DFT results

Within HSE06, an Y-for-Hf substitution paired with a Ti-for-Hf substitution in m-HfO2 (charge 0, spin 1/2, about C1 symmetry, nucleus: Hf with 7 O at 2.01 to 2.28 Å, 2.16 Å from the atom with the most spin) (remark: a lower, rearranged state exists; the isotropic part lacks core polarization) is found to have a ¹⁷⁷Hf Fermi contact hyperfine interaction of -13.2 MHz and an axial part (A∥ − A_iso)/2 of the ¹⁷⁷Hf hyperfine tensor of 0.58 MHz.